| Crystal | System | Functional | Remark | Result |
|---|---|---|---|---|
| one Ag atom on free-standing graphene with a trivacancy | - | RPBE on r²SCAN+rVV10 geometries | not checked against measurements; leaving the opening costs more | activation energy for penetration of the sheet from its lowest-energy site 0.36 eV |
| titanium-doped wurtzite ZnO (2.08% of the cation sites) with 2.08% compensating cation vacancies | stress-free, one quasi-random Zn46TiO48 cell | LDA | not checked against measurements | cell parameter a 3.191 Å; lattice constant c 5.153 Å |
| Σ65 (970)[001] symmetric tilt grain boundary in bcc Mo | - | r²SCAN | this method missed its lab check | γ$_{GB}$ 1.53 J m⁻²; V$_{xs}$/A 0.15 Å |
| unfunctionalized (10-10) face of ZnO in the wurtzite structure | surface Zn atom (bonded to 3 O, and to N of the adsorbate; level with the adsorbate-free surface's top heavy atom; Zn-O 1.91 to 2.01 Å, Zn-adsorbate N 2.04 Å) beside the adsorbed product of the step Hf(NMe2)4 → Hf(NMe2)3* + NMe2*, coverage 0.75 per nm² | PBEsol ΔSCF on r²SCAN+rVV10 geometries | its lab check passed, but had no case like this; the product may have lower forms | ΔBE(Zn 2p3/2) vs. the substrate peak 0.00 eV |
| Zr-substituted anatase TiO$_{2}$ (1 Zr on Ti sites per 8 formula units) | (001) film at -2% biaxial strain, space group P1, the ideal anatase cell's axes a ≤ b | PBEsol on r²SCAN+rVV10 geometries | this method missed its lab check | a-axis high-frequency permittivity ε$_{∞}$ 6.51; high-frequency dielectric constant along b 6.51; electronic (ion-clamped) permittivity along c 5.82 |
| gas-phase reaction SiH2(OMe2) → SiH2 + Me2O | - | a collision-limit estimate on CCSD(T)//PBE0-D3(BJ) | not checked against measurements | upper bound on log10(k∞/s⁻¹) at 200 °C 8.1; upper bound on log10(k∞/s⁻¹) at 300 °C 9.6; upper bound on log10(k∞/s⁻¹) at 400 °C 10.7 |
| Si(100)-(2×1), with one H on each dimer atom | etch step (*Ge)2(*SiH)SiF + HF(g) + H2O(g) → (*Ge)2SiF2 + *SiH2 + H2O(g) (HF breaking the Si-Si dimer bond, with H2O as the proton's relay; Ge in place of two of the site's Si neighbours), 1.18 nm² cell | ωB97M-V//r²SCAN+rVV10 | r2SCAN+rVV10 missed its lab check on barriers | activation energy from the adsorbed state 1.13 eV; E$_{TS}$ relative to the separated reactants 0.36 eV; E$_{a}$,rev (from the adsorbed products) 2.25 eV |
| Rh(110) with one Rh atom 1.2 Å below the surface replaced by O | O relaxes off the site | RPBE on rescaled rev-vdW-DF2 geometries | the same calculation in rev-vdW-DF2 missed its lab check on pure metals; metastable, as the impurity lies lower away from the site | energy to replace one rhodium atom with oxygen, using gaseous H$_{2}$O minus H$_{2}$ as the source and solid rhodium as the sink 1.95 eV; segregation energy E$_{seg}$ with respect to the same type of site at a depth of 5.2 Å (negative if this site is favoured) -1.79 eV |